triclinic Ni2CuSbO6 (space group P1) by r²SCAN+U -> net magnetic moment 0.00 μB/atom
V2WI12 (space group C2/m) by r²SCAN+U+rVV10 -> net magnetic moment 0.27 μB/atom
hexagonal MnRb3H8 (space group P63mc) by r2SCAN -> net magnetic moment 0.17 μB/atom
tetragonal NpLi2F8 (space group I4/mmm) by r2SCAN -> net magnetic moment 0.09 μB/atom
tetragonal Ni2CoTi (space group P4/mmm) by r2SCAN -> net magnetic moment 0.21 μB/atom
monoclinic FeCs4O4 (space group P21/c) by r²SCAN+U -> net magnetic moment 0.00 μB/atom
cubic FeAgCs2Br6 (space group Fm-3m) by r²SCAN+U+rVV10 -> net magnetic moment 0.00 μB/atom
SrEuAuBi (space group F-43m) by r²SCAN+rVV10 -> net magnetic moment 1.75 μB/atom
rhombohedral RhFeF6 (space group R-3) by r²SCAN+U -> net magnetic moment 0.62 μB/atom
orthorhombic SnBa6Ge2 (space group Immm) by r2SCAN -> net magnetic moment 0.00 μB/atom
hexagonal SnMn3O8 (space group P63mc) by r²SCAN+U -> net magnetic moment 0.75 μB/atom
orthorhombic AuAgLa3 (space group Cmcm) by r2SCAN -> net magnetic moment 0.00 μB/atom